| crystal | symmetry | method | mean distance from Ga to its 8 nearest neighbours [Å] |
|---|---|---|---|
| Ca2Zn4Al3Ga | C222 | PBEsol | 2.727 |